Calculated properties

We ran r2SCAN on an O atom (bonded to 4 Zn; 2.97 Å from the defect) at an O vacancy holding one H (charge +1; as H on metal; the missing O was bonded to 4 Zn; nearest metals Zn at 1.9 Å, Zn at 2.0 Å, Zn at 2.1 Å, Zn at 3.1 Å and Zn at 3.1 Å) in amorphous indium zinc oxide with an atomic In:Zn ratio of 1:5 (remark: such values missed their lab check; a learned potential made the glass; the sign means little, as η is near 1) and found that its quadrupole coupling C_Q of ¹⁷O is 2.33 MHz and its field-gradient asymmetry η is 0.98. We ran r2SCAN ΔSCF on a Ga atom (neighbours O at 1.82, 1.87 and 1.92 Å; H at 1.54 Å; nearest metal Zn at 2.96 Å; 1.54 Å from the defect) at an O vacancy holding one H (charge -1; as H on metal; the missing O was bonded to 2 Ga and 1 Zn; nearest metals Zn at 1.7 Å, Ga at 1.7 Å, Ga at 2.1 Å, Zn at 3.4 Å and Ga at 3.5 Å) in amorphous Ga-Zn oxide (Ga:Zn = 1:1) (remark: not checked against measurements; a learned potential made the glass; metals trap two of the electrons; without the cell's charged background, about 0.2 eV higher per unit of positive charge) and found that its core-level Ga 2p binding-energy shift (relative to its element's mean in the defect-free film) is -0.39 eV. We ran r2SCAN on a substitutional B impurity at the Zr site (B_Zr) in zircon (ZrSiO4) and found that its unpaired electrons (charge +3) is 0.0, its unpaired electrons (charge +2) is 1, its unpaired electrons (charge 0) is 1, its unpaired electrons (charge -1) is 0.0 and its local moment on the B atom (charge +2, in its PAW sphere) is 0.00 μB. When Fe on Mo's site beside a vacancy of Te in free-standing monolayer 2H-MoTe2 is calculated with HSE06 (remark: such sites, shapes and spins missed their lab check), the distance from the Fe atom to its nearest neighbour, Te (charge -2) is 2.58 Å and the Bader charge of the Fe atom (charge -2) is 0.52 e. When anatase TiO2 co-doped with 2 In and 1 Mo on Ti sites per 16 formula units (most stable configuration found, cell and ions fully relaxed, P-4m2 symmetry, ideal anatase axes (a ≤ b)) is calculated with LDA (remark: the same calculation in PBEsol on the r2SCAN+rVV10 structure missed its lab check), the optical permittivity along a is 6.51, the optical permittivity along b is 6.51 and the optical permittivity along c is 5.96. We ran optB88-vdW//rev-vdW-DF2 on the reaction Ti(N(CH3)2)3(Cp)* → Ti(N(CH3)2)2(Cp)* + N(CH3)2* on Si-terminated C54-TiSi2(111) precovered with 17.6 Ti per nm² (1.82 nm² cell) (remark: the same calculation in rev-vdW-DF2 missed its lab check on clean surfaces' barriers; the surface itself rearranges; it binds differently on the clean surface) and found that its energy of the transition state less that on the clean surface, both relative to the gas is -2.38 eV. We ran r2SCAN on HSE06 geometries on the La–Zr complex (La_Hf–Zr_Hf) in baddeleyite-type hafnia (charge +2, spin 3/2, about C1 symmetry, nucleus: O with 2 Hf at 2.05 to 2.11 Å, 1 O at 2.10 Å and 1 La at 2.34 Å, 6.03 Å from the atom with the most spin) and found that its quadrupole coupling eQVzz/h of ¹⁷O is -7.38 MHz and its net spin on the atom (in its Voronoi cell) is 0.460 electrons. We ran r2SCAN on vacancy-mediated vanadium diffusion in hexagonal molybdenum phosphide (MoP) [P-6m2] (on the Mo sublattice, in a pair with one Mo vacancy) and found that its Bader charge of V (in the lowest state) is 1.16 e, its magnetic moment of V (in the lowest state) is 0 μB, its relaxation volume (in the lowest state) is -5.0 Å³ and its shortest V-P distance (in the lowest state) is 2.41 Å. When gaseous LaI3 (name: lanthanum triiodide) is calculated with binary-encounter-Bethe (BEB) theory on G0W0 levels//ωB97X-D3(BJ) (remark: not checked against measurements), the total electron-impact ionization cross section at 10 eV is 0.159 Å², the total electron-impact ionization cross section at 12 eV is 3.33 Å², the total electron-impact ionization cross section at 15 eV is 8.16 Å², the total electron-impact ionization cross section at 20 eV is 13.7 Å², the total electron-impact ionization cross section at 30 eV is 19.6 Å² and the total electron-impact ionization cross section at 50 eV is 22.6 Å². We ran r2SCAN on rocksalt-structured Al0.75Sc0.25N with 4.17% of its cation sites taken by Ca and 4.17% by Si (relaxed lattice parameters and positions (zero stress), one Al32Sc12Si2Ca2N48 SQS, no configurational averaging) (remark: the same calculation in r2SCAN+rVV10 missed its lab check) and found that its energy relative to the wurtzite phase is 246.7 meV per formula unit. We ran r2SCAN on an unsupported 2.9-nm-thick nanosheet with (100) faces, made of cubic purple plague (AuAl2) [Fm-3m] (19 atomic layers, Al-terminated on both sides, T = 300 K, transport along [011], projected onto atomic spheres) and found that its share of the ballistic conductance (layer 1 from the top, Al) is 6.5 %, its share of the ballistic conductance (layer 2 from the top, Au) is 6.4 %, its share of the ballistic conductance (layer 3 from the top, Al) is 3.7 %, its share of the ballistic conductance (layer 4 from the top, Au) is 6.0 %, its share of the ballistic conductance (layer 5 from the top, Al) is 3.7 % and its share of the ballistic conductance (layer 6 from the top, Au) is 6.3 %. When an O atom (bonded to 1 In and 2 Ga; 2.75 Å from the defect) at an O vacancy holding one H (charge -1; as H on metal; the missing O was bonded to 2 In and 2 Ga; nearest metals Ga at 1.8 Å, In at 2.4 Å, Ga at 2.5 Å, In at 3.1 Å and In at 3.3 Å) in amorphous In-Ga-Zn oxide (In:Ga:Zn = 2:3:1) is calculated with r2SCAN (remark: such values missed their lab check; a learned potential made the glass; it may ionize in a larger cell; metals trap two of the electrons, and in HSE06 such forms are almost never as stable as charge +1), the quadrupole coupling C_Q of ¹⁷O is 4.20 MHz and the field-gradient asymmetry η is 0.51.